DFT results

ωB97X-D3(BJ) gives gaseous Se(NEtMe)(OH)⁻ (doublet, anion of: (ethylmethylamido)(hydroxo)selenium) a Se–N separation of 1.984 Å, a Se–O separation of 2.093 Å and a nitrogen–selenium–oxygen angle of 152 deg. ωB97X-D3(BJ) predicts that gaseous Se(NH2)2 (name: diamidoselenium) has a Se–N distance (center to ligand) of 1.827 Å and a θ_N-Se-N of 108 deg.